| crystal | space group | theory | remark | m_e* [m₀] |
|---|---|---|---|---|
| CdAuKS2 | P2/c | GGA-PBEsol | - | 0.40 |
| AuSr2P | Fm-3m | GGA-PBEsol | - | 0.13 |
| GaB3PAs3 | Cm | LAK | - | 0.31 |
| Hg3MgSe2Te2 | Cmm2 | r²SCAN | doubtful: the gap is so narrow that the bands may be inverted | 0.03 |
| Rb5HBr3F | Cm | GGA-PBEsol | - | 0.74 |
| Zn4SSe2Te | Amm2 | BEEF-vdW | - | 0.10 |
| Cd2Zn4SeS5 | P1 | DFT-LDA | - | 0.12 |
| HgZn2O3 | R-3m | DFT-LDA | - | 0.21 |